{"compound": "Ti2NbN3", "space_group": "Immm", "system": "-2% biaxial strain in the (010) plane", "method": "DFT (r2SCAN)", "first-shell N bond distance (max.) [Å]": 2.170, "ε_⊥ (normal to the (010) plane) [%]": 0.806}